DFT results

Sr3Fe2O5I2 [No. 139] | r²SCAN | crystallographic density D_x 5.15 g/cc | energy relative to competing phases -6 meV atom⁻¹ | E_coh per atom 4.91 eV atom⁻¹
marcasite-type FeP2 [Pnnm] | r²SCAN | crystallographic density D_x 5.19 g/cc | energy relative to competing phases -37 meV atom⁻¹ | E_coh per atom 4.25 eV atom⁻¹; vs measured: density = 5.11 g/cm³ (loellingite, 298 K)
3R-WSe2 | r2SCAN+D4 | magnetic moment per atom 0.00 μB/atom
yttrium cobalt aluminum oxide Y2CoAlO6 [No. 11] | GGA-PBE | volume per atom 10.5 Å³/atom
lutetium actinium chloride LuAcCl6 [No. 84] | r2SCAN+rVV10 | magnetic moment per atom 0.00 μB/atom
Mn2FeGeO7(OH) [No. 6] | r²SCAN | E_f -1.77 eV atom⁻¹
bismuth aluminum iridium oxide BiAlIrO6 [No. 149] | r²SCAN | E_f -1.60 eV atom⁻¹
titanium manganese phosphide TiMn3P2 [No. 11] | r²SCAN | volume per atom 12.8 Å³/atom
Mn6Fe3Ga intermetallic [No. 109] | r²SCAN | E_f 0.01 eV atom⁻¹
SrEuP2O6 [No. 156] | r²SCAN | volume per atom 14.0 Å³/atom
BaB4O7 [C2] | HSE06 | calculated VBM–CBM gap 8.56 eV
Cr3S4-type Co3Se4 | GGA-PBE | crystallographic density D_x 7.18 g/cc | energy relative to competing phases 23 meV atom⁻¹ | E_coh per atom 3.91 eV atom⁻¹ | DOS(E_F) 0.79 per eV per atom; vs measured: Co3Se4 (bornhardtite, Fd-3m): density = 6.17 g/cm³
La2Co2Cl [P-6m2] | r²SCAN | volume per atom 23.3 Å³/atom
Bi2GeO5 [No. 36] | r²SCAN | crystallographic density D_x 8.09 g/cc | energy relative to competing phases 8 meV atom⁻¹ | E_coh per atom 4.36 eV atom⁻¹
NbBS [No. 164] | r2SCAN+rVV10, harmonic | lowest optical phonon frequency ω_opt(Γ) in r2SCAN (< 0 if imaginary) 136 cm⁻¹ | ω_max(Γ) (r2SCAN, no LO-TO splitting) 699 cm⁻¹ | ω_min at cell-doubling q-points (r2SCAN, negative if imaginary) 20 cm⁻¹ | r²SCAN minimum phonon frequency (negative if imaginary, otherwise set to 0) 0 cm⁻¹ | r²SCAN maximum phonon frequency ω_max 714 cm⁻¹ | centre of gravity of the r²SCAN vibrational density of states 375 cm⁻¹
AuBrF [No. 12] | r²SCAN | volume per atom 22.5 Å³/atom
PbOs2O6 [P-31m] | r²SCAN | magnetic moment per atom 0.00 μB/atom
La13Rh4Sb9Te4 [No. 146] | GGA-PBEsol | E_f -1.23 eV atom⁻¹
Ruddlesden-Popper Ba2PbO4 | HSE06 | E_f -2.00 eV atom⁻¹
GdMg8Ag intermetallic [No. 12] | r²SCAN | E_f -0.05 eV atom⁻¹
GeCH6 [No. 36] | r2SCAN+D4 | crystallographic density D_x 1.62 g/cc | energy relative to competing phases 121 meV atom⁻¹
IrZnGa2 intermetallic [No. 136] | HSE06 | calculated VBM–CBM gap 0.00 eV
Na2Mg7C18Cl16 [No. 164] | r2SCAN+rVV10 | volume per atom 17.1 Å³/atom
Zn(OH)F [No. 156], compare: structure | RPBE against the same structure | RPBE energy relative to the lower-energy structure reported for its trial 9 meV atom⁻¹
lithium lutetium tungsten oxide LiLuWO5 [No. 14] | HSE06 | E_f -2.67 eV atom⁻¹
Cs3SbSe3 [No. 198] | r2SCAN+rVV10 | calculated VBM–CBM gap 2.56 eV
SrI2 [Pnnm] | HSE06 | calculated minimum direct band gap 4.83 eV
MgPdAl2 intermetallic [No. 63] | r²SCAN | magnetic moment per atom 0.00 μB/atom
Y4Cu3Al5 intermetallic [No. 12] | r²SCAN | crystallographic density D_x 5.01 g/cc | energy relative to competing phases 53 meV atom⁻¹ | E_coh per atom 4.30 eV atom⁻¹ | DOS(E_F) 0.65 per eV per atom
FeNi3Be4 [P4/mmm] | r²SCAN | magnetic moment per atom 0.00 μB/atom
lithium lanthanum silicide LiLaSi [No. 109] | r²SCAN | modulus of elasticity in shear 22 GPa | Young's modulus (Y) 59 GPa
gold iodide AuI [No. 51], no spin | r2SCAN+rVV10 | E_f 0.10 eV atom⁻¹; vs measured: AuI (P42/ncm): formation enthalpy = 0.2 kcal/mol (298 K)